* SnSi2Ge3 [Imm2], (010) surface, 12.0 Å film, hydrogen-capped: SCAN (remark: doubtful: it includes the strain energy of another functional's geometry) excess energy per unit surface area vs. the bulk and free H2 molecules 0.255 J m-2
* CsCl-type ruthenium monosilicide(110), 10.2 Å thick layer: MACE-MPA-0 (machine-learned potential) γ_surf 1.7 J m-2
* D022 TiAl3 [I4/mmm], (100) surface, 7.6 Å film: DFT (r2SCAN) (remark: doubtful: it includes the strain energy of another functional's geometry) γ_surf 2.0 J m-2
* ilmenite cadmium metastannate(0001), 5.0 Å thick layer: PBE+D3 valence band maximum below the vacuum level 6.3 eV